First-principles data

r2SCAN-D4/SMD//B3LYP-D4 run on reaction of SiH3(NH2) with H2O in water to give SiH2(OH)(NH2) and H2, 1 molar in pure water, molecules treated as undissociated, explicit solvent omitted (remark: checked against only a few measurements) finished: Gibbs energy of reaction at 25 °C = -86.4 kJ/mol
LDA run on w-ZnO:Be with Be at 25% of cation sites, Zn36Be12O48 SQS (one configuration), (0001) film strained biaxially by +3%, homogeneous +P to -P or reverse switching through the layered hexagonal structure (remark: the same calculation in r2SCAN+rVV10 missed its lab check; real films switch at far lower fields) finished: intrinsic coercive field from the path's steepest slope (forward) = 24.7 MV/cm, intrinsic coercive field from the path's steepest slope (backward) = 26.1 MV/cm
rev-vdW-DF2//r2SCAN+rVV10 run on bare CoO(100), reaction CoCl2(CO)* + CO(g) → CoCl2(CO)2* at a top Co atom (originally bonded to 5 O), 1.42 nm² cell (remark: not checked against measurements; a state is an ion pair, not a neutral adsorbed molecule; a state may be metastable; another spin state is close in energy; its electronic state is in doubt) finished: reaction energy of the ligand's uptake = -1.16 eV
r2SCAN on HSE06 geometries run on beta-gallia [C2/m], iron-on-gallium substitution neighboring a lithium-on-gallium substitution, charge +1, spin 3, on the Ga site with 4 O at a mean 1.84 Å and the Ga site with 6 O at a mean 2.00 Å, about C1 symmetry, nucleus: O with 2 Ga at 1.90 to 2.02 Å and 1 Li at 1.95 Å, 4.61 Å from the atom with the most spin (remark: in a test radical the isotropic part was over 25% off the all-electron value) finished: isotropic ¹⁷O hyperfine coupling a = -17.0 MHz, axial ¹⁷O hyperfine coupling b (A∥ = a + 2b) = -19.4 MHz
HSE06//r2SCAN+rVV10 run on β-Si3N4(10-10) (clean starting surface, H(ads) surface density 6.0 nm⁻²), reaction H(g) → H(surface), in-plane supercell area: 1.32 nm2 (remark: not checked against measurements; a rebuilt layer, which a real surface needn't reach) finished: mean reaction energy (from zero up to this coverage) = -3.93 eV
RPBE on rescaled r2SCAN geometries run on molybdenum mononitride [Pnma], chlorine interstitial, competing low-energy geometry, Cl_N plus the kicked-out N in an off-lattice position, Cl coordination: 6 Mo + 8 N, d(Cl–nearest ideal N site) = 0.10 Å (remark: not checked against measurements; the small cell strains the interstitial, raising its energy) finished: relative energy (above r2SCAN's most stable site, which has Cl next to 6 Mo and 7 N, host N displaced off the lattice sites; without zero-point energy) = 0.36 eV
r2SCAN run on amorphous In-Ga mixed oxide with a molar In-to-Ga ratio of 1:5, O atom (bonded to 3 Ga; 2.52 Å from the defect) at an O vacancy (charge +2; the missing O was bonded to 3 Ga; nearest metals Ga at 2.0 Å, Ga at 2.0 Å, Ga at 2.3 Å, Ga at 2.8 Å and Ga at 3.0 Å) (remark: such values missed their lab check; a learned potential made the glass) finished: quadrupole coupling C_Q of ¹⁷O = 5.81 MHz, field-gradient asymmetry η = 0.68
rev-vdW-DF2 on r2SCAN+rVV10 geometries run on porous OSG low-k dielectric (SiCOH) with Si:CH3 = 3:2 (represented by Si27C18O45H54), reaction Si-CH3 + HBr → Si-Br + CH4 of one molecule with one Si-CH3 bond, attack on Si bonded to 3 O and 1 C, cleaving one typical 1.84 Å bond to C that carries 3 H and 1 Si, at 110°, 111° and 112° to that bond (remark: not checked against measurements; the glass is a bond-switching model) finished: energy of the molecule beside the bond before it reacts (relative to the free gas and the empty glass) = -0.39 eV
LAK on r2SCAN geometries run on amorphous In-Ga-Zn oxide (In:Ga:Zn = 2:1:3), H atom (of a hydroxyl; nearest O at 1.005 and 1.64 Å; its O has In at 2.20 Å (which has 5 O), Zn at 2.26 Å (5 O), In at 2.40 Å (6 O)) at interstitial H (charge +1; as a hydroxyl; nearest metals In at 2.5 Å, In at 2.6 Å, Ga at 2.6 Å, Zn at 2.7 Å and In at 2.7 Å) (remark: such values missed their lab check, which had only other elements; a learned potential made the glass) finished: quadrupole coupling C_Q of ²H = 0.175 MHz, field-gradient asymmetry η = 0.07
r2SCAN run on argutite (germanium oxide), osmium-on-germanium substitution, charge +2, atom: O with 1 Os at 1.87 Å and 2 Ge at 1.98 Å, 1.9 Å from the defect finished: Bader charge of O (ground state) = -1.08 e, change in the Bader charge of O (from the perfect crystal) = 0.21 e
DD-r2SCAN run on 4H-carborundum [P6_3mc], boron-on-carbon substitution neighboring a silicon vacancy, at the h site of Si and the k site of C, spin moment 0 μB in charge state +3 and 1 μB in charge state +2 (remark: it has rearranged away from the named sites; the spin is unsure; may be a broken-symmetry spin state; one charge is never the lowest (negative U); such values missed their lab check) finished: emission width at 0 K (electron capture at charge +3) = 0.33 eV
HSE06 run on wurtzite AlN [P63mc], B on Al's site next to Li on Al's site, charge 0, spin 1, about C1 symmetry, nucleus: Al with 4 N at 1.87 to 1.91 Å, 4.57 Å from the atom with the most spin (remark: the isotropic part lacks core polarization) finished: isotropic ²⁷Al hyperfine coupling a = -12.9 MHz, axial ²⁷Al hyperfine coupling b (A∥ = a + 2b) = 0.48 MHz
r2SCAN run on a-InGaZnO (In:Ga:Zn = 3:2:1), Zn atom (bonded to 5 O; to 4 O without the defect; 2.39 Å from the defect) at interstitial H (charge +1; as a hydroxyl; nearest metals Zn at 2.4 Å, In at 2.5 Å, Zn at 2.5 Å, Ga at 2.6 Å and Zn at 2.7 Å) (remark: not checked against measurements; a learned potential made the glass; without the cell's charged background, about 0.2 eV higher per unit of positive charge; with the core hole its sign may differ) finished: initial-state Zn 1s binding-energy shift (relative to its element's mean in the defect-free film) = 0.41 eV, initial-state Zn 1s binding-energy shift (relative to the same atom without the defect) = 0.24 eV
r2SCAN+rVV10 run on a shorted capacitor of polar (Pca21) Hf0.5Zr0.5O2 (001) between W(110) electrodes, 8 cation planes thick, ordered alloy, bcc W strained to fit the film, abrupt single-domain model, polarization counted from cubic fluorite, with 1/6 O added for each outermost cation at its top interface, polarized away from the top interface (remark: not checked against measurements) finished: out-of-plane electric field in the film (negative if it opposes the polarization) = 2.6 MV/cm
PBEsol with a finer k-mesh on r2SCAN+rVV10 geometries run on polar Pca2_1 Hf0.5Zr0.5O2(111) slab between the (0001) faces of two ruthenium electrodes shorted together, 6 cation planes thick, ordered alloy, hcp Ru strained to fit the film, abrupt single-domain model, polarization counted from cubic fluorite, with Hf in place of all the outermost cations at its top interface, at the bottom electrode (remark: the same calculation in r2SCAN+rVV10 missed its lab check; includes any change in the interface's bonding) finished: change in the electron barrier on polarization switching (pointing away from the electrode minus toward it) = -0.19 eV
r2SCAN+rVV10 on r2SCAN geometries run on freestanding 1LG, one impact of a neutral 15 eV Ar atom, impact along the surface normal, aimed at 0.1 Å from the centre of the broadest gap between the top-lying atoms, b = 1.32 Å and b = 1.36 Å relative to two top C atoms, slab at 0 K, at the peak of the force on the projectile (remark: not checked against measurements; one trajectory, not a mean) finished: potential energy (relative to the slab at rest and the projectile far away) = 9.57 eV
HSE06//r2SCAN+rVV10 run on Si(111), with one OH on each top Si atom, removal of one surface atom as Si(g), in-plane supercell area: 1.15 nm2 (remark: not checked against measurements; an upper bound) finished: removal energy (at the easiest site found, with any ligands taken from the surface) = 7.08 eV
r2SCAN molecular dynamics run on fluorinated α-Al2O3(0001), with 15.3 bridging F per nm², then modified (O replaced by 2 F: 0.7 per nm²), recoil ejection of AlF from the surface, kick along the outward normal to the group AlF as a whole with ligands that it shared with its neighbours, which has 2 Al-O, 3 Al-F and 1 F-Al bonds to the surface and whose Al lies 3.50 Å below the highest atom, 1.37 nm² cell at 0 K, one trajectory after a recoil of 13.75 eV, the departing fragment being the kicked atoms with any ligands that hung on them, less any that have broken away (remark: may be off, as the trajectory didn't conserve energy well) finished: rise of the departing fragment (at 7.26 fs) = 0.53 Å, rise of the departing fragment (at 15.51 fs) = 1.03 Å, rise of the departing fragment (at 25.51 fs) = 1.53 Å, rise of the departing fragment (at 38.58 fs) = 2.07 Å, rise of the departing fragment (at 52.34 fs) = 2.53 Å, rise of the departing fragment (at 67.35 fs) = 3.03 Å
ωB97M-V/C-PCM//B3LYP-D4 run on the aqueous cleavage of the Si-O bond of Si(NH2)(OH)2-OSiH3 (a cluster model of silicon oxynitride) by two HF, 3 further explicit waters, etchant at 1 mol/L, its parts already together, an alternative to the lowest path found, associative path (remark: this method missed its lab check) finished: Gibbs energy barrier at 25 °C (largest rise from the reactants or any minimum reached first) = 42.5 kJ/mol
HSE06 run on interstitial oxygen near the interfaces of a HfO2/SiO2 bilayer dielectric on Si(001), 1.9 Å into the amorphous HfO2 from interface 2, the first interface of SiO2 with HfO2, bonded to 2 Hf + 1 O at charge 0, bonded to 3 Hf at charge -2 (remark: one site in one model) finished: net spin moment (charge state -2) = 0.00 μB, length of the O atom's shortest bond, to Hf (charge state -2) = 2.056 Å, intrinsic atomic orbital (IAO) charge of the O atom (charge state -2) = -0.79 e
r2SCAN+rVV10 run on W on Mo(110)-supported pseudomorphic bilayer Ag (one adatom) (remark: the adatom is metastable, as it's lower once it enters or rearranges the surface; the added element's arrangement is assumed) finished: distance to the nearest Ag atom (at its lowest site) = 2.77 Å, height above the clean surface's outermost atom (at its lowest site) = 2.02 Å, Bader charge (at its lowest site) = 0.29 e, magnitude of its Hirshfeld spin moment (at its lowest site) = 4.12 μB
B3LYP-D4/C-PCM run on second transition state in the aqueous cleavage of the Si-N bond of Si(NH2)3-N(SiH3)2 (a cluster model of silicon nitride) by H2O2 (keeping its O-O bond), 3 further explicit waters, etchant at 1 mol/L, associative path; at this point: H transfer finished: Si-N distance (bond to the leaving group) = 1.770 Å, magnitude of the imaginary frequency = 720 cm-1
HSE06 run on an In vacancy with added 2 H near the interface of amorphous HfO2 on amorphous In2O3, 3.0 Å into the amorphous In2O3 from interface 1 (remark: one site in one model) finished: net spin moment (charge state +3) = 0.00 μB
HSE06 on r2SCAN geometries run on low-density a-InGaZnO4 model with ρ = 4.75 g·cm⁻³, In atom (bonded to 5 O; 3.41 Å from the defect) at an O vacancy with one H 4.1 Å away (charge +1; as H on metal; the missing O was bonded to 2 Ga and 1 Zn; the metals nearest to the vacant site are Zn at 2.0 Å, Ga at 2.5 Å, Ga at 3.3 Å, In at 3.6 Å and In at 3.7 Å) (remark: such values missed their lab check, which had only other elements; a learned potential made the glass; includes a lasting rearrangement of the glass) finished: quadrupole coupling C_Q of ¹¹⁵In = 268 MHz